First-principles data

PET-OMat-S (machine-learned potential) gives TaRhCu₄ (F-43m) a VRH shear modulus G of 75.34 GPa, an aggregate Young's modulus Y (VRH) of 198.9 GPa, an elastic stiffness c11 of 303.6 GPa, an elastic stiffness c12 of 124.2 GPa, an elastic stiffness c44 of 67.02 GPa and a VRH Poisson's ratio of 0.320.
DFT-PBEsol predicts that SrCaAlTaO₆ (F-43m) has a VRH shear modulus G of 110.6 GPa, an aggregate Young's modulus Y (VRH) of 276.9 GPa, a largest normal-mode wavenumber at the simulation cell's Brillouin-zone center of 882.8 cm^-1, a VRH Poisson's ratio of 0.251, a longitudinal wave velocity of the polycrystalline aggregate of 7.305 km/s and an isotropic aggregate VS of 4.211 km/s.
PET-OMat-S (machine-learned potential) predicts that Co₄AlInGaGe (Pmm2) has a VRH shear modulus G of 51.28 GPa, an aggregate Young's modulus Y (VRH) of 138.1 GPa, a largest normal-mode wavenumber at the simulation cell's Brillouin-zone center of 299.5 cm^-1, a Co₄AlIn₂Ge–Co₄AlGa₂Ge mixing energy (Pmmm endmembers as reference) of 3.625 meV atom⁻¹, a VRH Poisson's ratio of 0.346 and a longitudinal wave velocity of the polycrystalline aggregate of 5.109 km/s.
PET-MAD-S 1.6 (machine-learned potential) gives Ta₃Mo₅ (P4mm) a VRH shear modulus G of 90.98 GPa, an aggregate Young's modulus Y (VRH) of 232.8 GPa, an elastic stiffness c11 of 310.9 GPa, an elastic stiffness c12 of 111.3 GPa, an elastic stiffness c13 of 109.2 GPa and an elastic stiffness c33 of 300.7 GPa.
PET-MAD-S 1.6 (machine-learned potential) predicts that TaV5 (P-3m1) has a VRH shear modulus G of 34.38 GPa, an aggregate Young's modulus Y (VRH) of 95.64 GPa, an elastic stiffness c11 of 190.1 GPa, an elastic stiffness c12 of 124.3 GPa, an elastic stiffness c13 of 125.6 GPa and an elastic stiffness c33 of 185.1 GPa.
rigid-ion Morse (force field) predicts that Ca₂ZrO₄ (Pbam) has a VRH shear modulus G of 65.20 GPa, an aggregate Young's modulus Y (VRH) of 168.3 GPa, a VRH Poisson's ratio of 0.290, a longitudinal wave velocity of the polycrystalline aggregate of 7.313 km/s, an isotropic aggregate VS of 3.974 km/s and a ΘD (elastic) of 554.0 K.
MACE-MPA-0 (machine-learned potential) gives AgCuAl₂ (P6₃mc) a VRH shear modulus G of 16.10 GPa, an aggregate Young's modulus Y (VRH) of 45.61 GPa, an elastic stiffness c11 of 120.6 GPa, an elastic stiffness c12 of 104.5 GPa, an elastic stiffness c13 of 54.32 GPa and an elastic stiffness c33 of 153.4 GPa.
SevenNet-0 (machine-learned potential) predicts that KSbF6 (R-3) has a VRH shear modulus G of 3.52 GPa, an aggregate Young's modulus Y (VRH) of 9.67 GPa, an elastic stiffness c11 of 20.21 GPa, an elastic stiffness c12 of 11.84 GPa, an elastic stiffness c13 of 7.33 GPa and an elastic stiffness c33 of 22.12 GPa.
DFT-PBEsol gives MgSnO3 (R32) a VRH shear modulus G of 80.34 GPa, an aggregate Young's modulus Y (VRH) of 206.2 GPa, an elastic stiffness c11 of 275.7 GPa, an elastic stiffness c12 of 117.7 GPa and an elastic stiffness c13 of 95.63 GPa.
PET-OMat-S (machine-learned potential) gives YScAg4 (Cmmm) a VRH shear modulus G of 30.60 GPa, an aggregate Young's modulus Y (VRH) of 81.24 GPa, a VRH Poisson's ratio of 0.327, a longitudinal wave velocity of the polycrystalline aggregate of 3.939 km/s, an isotropic aggregate VS of 1.995 km/s and a ΘD (elastic) of 243.9 K.
PET-OMAD-S (machine-learned potential) predicts that Cu₂SiTe₃ (Cmc2₁) has a VRH shear modulus G of 24.25 GPa, an aggregate Young's modulus Y (VRH) of 63.98 GPa, a VRH Poisson's ratio of 0.319, a longitudinal wave velocity of the polycrystalline aggregate of 3.960 km/s, an isotropic aggregate VS of 2.041 km/s and a ΘD (elastic) of 230.9 K.
EAM (force field) gives Pt₂AgAu (P2/m) a VRH shear modulus G of 46.78 GPa, an aggregate Young's modulus Y (VRH) of 130.6 GPa, a VRH Poisson's ratio of 0.396, a longitudinal wave velocity of the polycrystalline aggregate of 3.826 km/s, an isotropic aggregate VS of 1.589 km/s and a ΘD (elastic) of 214.3 K.
SevenNet-0 (machine-learned potential) predicts that B₆N₅As (Pmm2) has a VRH shear modulus G of 157.2 GPa, an aggregate Young's modulus Y (VRH) of 387.4 GPa, a VRH Poisson's ratio of 0.232, a Vickers hardness HV from an empirical formula of 23.74 GPa, a longitudinal wave velocity of the polycrystalline aggregate of 10.39 km/s and an isotropic aggregate VS of 6.137 km/s.
DFT-PBEsol predicts that RbVOBrCl3 (P1) has a VRH shear modulus G of 4.09 GPa, an aggregate Young's modulus Y (VRH) of 10.44 GPa, a largest normal-mode wavenumber at the simulation cell's Brillouin-zone center of 1031 cm^-1, a RbVOBr₄–RbVOCl₄ mixing energy (C2 endmembers as reference) of 2.147 meV atom⁻¹, a VRH Poisson's ratio of 0.277 and a longitudinal wave velocity of the polycrystalline aggregate of 2.079 km/s.
SevenNet-0 (machine-learned potential) predicts that Li2NbPO6 (R-3) has a VRH shear modulus G of 119.0 GPa, an aggregate Young's modulus Y (VRH) of 292.8 GPa, an elastic stiffness c11 of 328.0 GPa, an elastic stiffness c12 of 78.82 GPa, an elastic stiffness c13 of 119.9 GPa and an elastic stiffness c33 of 340.0 GPa.
PET-OMAD-S (machine-learned potential) gives CaTlSbBr3Cl3 (P1) a VRH shear modulus G of 5.07 GPa, an aggregate Young's modulus Y (VRH) of 13.67 GPa, a largest normal-mode wavenumber at the simulation cell's Brillouin-zone center of 234.8 cm^-1, a CaTlSbCl₆–CaTlSbBr₆ mixing energy (P312 endmembers as reference) of 0.411 meV atom⁻¹, a VRH Poisson's ratio of 0.348 and a longitudinal wave velocity of the polycrystalline aggregate of 2.358 km/s.
SevenNet-l3i5+D3(BJ) (machine-learned potential) predicts that YInSb2S8 (C2/m) (remark: doubtful: it relaxed to a cell whose proportions differ from the given one's by over 8%) has a VRH shear modulus G of 20.24 GPa, an aggregate Young's modulus Y (VRH) of 52.61 GPa, a largest normal-mode wavenumber at the simulation cell's Brillouin-zone center of 310.6 cm^-1, an InSbS₄–YSbS₄ mixing energy (P2/m endmembers as reference) of 6.993 meV atom⁻¹ and a VRH Poisson's ratio of 0.299.
DFT-r2SCAN predicts that CaSn₂ (P-3m1) has a VRH shear modulus G of 21.41 GPa, an aggregate Young's modulus Y (VRH) of 54.67 GPa, an elastic stiffness c11 of 83.79 GPa, an elastic stiffness c12 of 32.32 GPa, an elastic stiffness c13 of 25.78 GPa and an elastic stiffness c33 of 48.06 GPa.
SevenNet-l3i5 (machine-learned potential) gives Ta2VGe6 (C222) a VRH shear modulus G of 60.87 GPa, an aggregate Young's modulus Y (VRH) of 157.2 GPa, a VRH Poisson's ratio of 0.291, a longitudinal wave velocity of the polycrystalline aggregate of 4.582 km/s, an isotropic aggregate VS of 2.488 km/s and a ΘD (elastic) of 328.5 K.
PET-OMAD-S (machine-learned potential) gives CdWN2 (P63/mmc) a VRH shear modulus G of 81.57 GPa, an aggregate Young's modulus Y (VRH) of 217.7 GPa, an elastic stiffness c11 of 463.8 GPa, an elastic stiffness c12 of 161.6 GPa, an elastic stiffness c13 of 102.0 GPa and an elastic stiffness c33 of 350.0 GPa.
DFT-r2SCAN predicts that CaH2 (Fm-3m) has a VRH shear modulus G of 34.21 GPa, an aggregate Young's modulus Y (VRH) of 82.16 GPa, an energy difference ΔE with respect to the Pnma phase of 25.78 meV atom⁻¹, a VRH Poisson's ratio of 0.201 and a longitudinal wave velocity of the polycrystalline aggregate of 7.215 km/s.
PET-OMat-S (machine-learned potential) predicts that Ca₆HfS₈ (Fm-3m) has a VRH shear modulus G of 33.88 GPa, an aggregate Young's modulus Y (VRH) of 83.42 GPa, an elastic stiffness c11 of 107.8 GPa, an elastic stiffness c12 of 23.63 GPa, an elastic stiffness c44 of 29.31 GPa and a VRH Poisson's ratio of 0.231.
DFT-PBEsol gives KLi₂F₃ (Immm) a VRH shear modulus G of 27.89 GPa, an aggregate Young's modulus Y (VRH) of 71.10 GPa, a VRH Poisson's ratio of 0.275, a longitudinal wave velocity of the polycrystalline aggregate of 5.811 km/s and an isotropic aggregate VS of 3.238 km/s.
PET-MAD-S 1.6+D3(BJ) (machine-learned potential) predicts that In₄GaAl₃As₈ (I-4m2) has a VRH shear modulus G of 31.58 GPa, an aggregate Young's modulus Y (VRH) of 81.26 GPa, an elastic stiffness c11 of 112.4 GPa, an elastic stiffness c12 of 28.29 GPa, an elastic stiffness c13 of 49.85 GPa and an elastic stiffness c33 of 90.82 GPa.